| Crystal | Space group | Theory | Direct absorption edge (α = 1 μm⁻¹) [eV] | Calculated absorption onset relative to the band gap [eV] | Direct absorption edge (α = 10 μm⁻¹) [eV] | Linear absorption coefficient (direct transitions, 589 nm) [per μm] | Maximum theoretical PV efficiency for a 0.5-micrometer-thick absorber (direct absorption only) [%] |
|---|---|---|---|---|---|---|---|
| CsMnScS$_3$ | Cmcm | r²SCAN+rVV10 shifted to the HSE06 gap | 2.93 | 0.15 | 3.14 | 0.00 | 5.6 |
| alpha-aluminum trifluoride | - | r²SCAN shifted to the HSE06 gap | 10.99 | 0.48 | 11.36 | 0.00 | 0.0 |
| Na$_6$ZnS$_4$ | P6$_3$mc | r²SCAN shifted to the HSE06 gap | 3.37 | 0.12 | 4.40 | 0.00 | 2.0 |
| AlGeBr5 | Cc | r²SCAN+rVV10 shifted to the HSE06 gap | 3.68 | 0.06 | 4.03 | 0.00 | 0.6 |